Computed values

compound	system	functional	remark	result
amorphous In-Ga-Zn oxide (In:Ga:Zn = 2:1:2)	In atom (bonded to 5 O; 3.20 Å from the defect) at interstitial H (charge -1; as H on metal; nearest metals Zn at 1.7 Å, Zn at 1.7 Å, In at 2.7 Å, In at 3.2 Å and Zn at 3.4 Å)	LAK on r²SCAN geometries	such values missed their lab check, which had only other elements; a learned potential made the glass; usually not the lowest form at this charge	¹¹⁵In quadrupolar coupling constant C_Q -147 MHz
amorphous indium gallium oxide with an atomic In:Ga ratio of 1:1	In atom (bonded to 6 O and 1 H; to 6 O without the defect; 2.33 Å from the defect) at interstitial H (charge -1; as H on metal; nearest metals In at 1.9 Å, In at 2.3 Å, In at 2.7 Å, In at 3.2 Å and Ga at 3.4 Å)	r2SCAN	such values missed their lab check, which had only other elements; a learned potential made the glass; usually not the lowest form at this charge	¹¹⁵In quadrupolar coupling constant C_Q -176 MHz; quadrupolar asymmetry 0.88
amorphous mixed oxide of indium, gallium and zinc in the atomic proportions 5:1:6	In atom (bonded to 5 O and 1 H; to 6 O without the defect; 1.89 Å from the defect) at an O vacancy holding two H (charge 0; as two H on metals; the missing O was bonded to 2 In and 1 Ga; nearest metals Ga at 1.8 Å, In at 2.1 Å, Zn at 3.0 Å, In at 3.2 Å and Zn at 3.4 Å)	LAK on r²SCAN geometries	such values missed their lab check, which had only other elements; a learned potential made the glass; includes a lasting rearrangement of the glass	¹¹⁵In quadrupolar coupling constant C_Q 141 MHz
amorphous In-Ga oxide (In:Ga = 2:1)	In atom (bonded to 5 O; 3.72 Å from the defect) at interstitial H (charge +1; as a hydroxyl; nearest metals Ga at 2.5 Å, Ga at 2.6 Å, In at 2.7 Å, In at 2.8 Å and In at 2.9 Å)	LAK on r²SCAN geometries	such values missed their lab check, which had only other elements; a learned potential made the glass; the sign means little, as η is near 1	¹¹⁵In quadrupolar coupling constant C_Q -194 MHz